DFT results

Crystal & Symmetry & System & Theory & Remark & Result \\
\hline
amorphous SiO$_{2}$ slab bearing 4.1 F atoms per nm² of surface & - & band of the Si-F stretch of F bonded to Si (mixed with the motion of the slab's own bonds; 4 modes per cell), 1.5 nm² supercell & PBEsol & not checked against measurements; one small patch, and a learned potential made the glass & infrared intensity (per cell, field normal to the surface) 170 km/mol \\
ordered In$_{0.125}$Al$_{0.875}$N & Cm & Ru at the In position, chemically ordered alloy & r²SCAN with HSE06 band edges & a charge may not be stable & lowest stable charge -2 e \\